rhodium (Rh) (Fm3̄m, no. 225), decohesion at a (111) layer of nickel atoms substituting for rhodium, 4.0 Ni per nm² or 1 per 4 primitive cells of the plane, neutral cell, cut between atomic planes 2.19 Å apart by RPBE on rescaled r2SCAN geometries (remark: the same calculation in r2SCAN missed its lab check; may be of another magnetic state) => relaxed ΔW_sep per Ni atom (bulk-to-surface E_seg, negative if embrittling) -0.10 eV, relative shift of the relaxed separation work from the pure-crystal value -1.6 %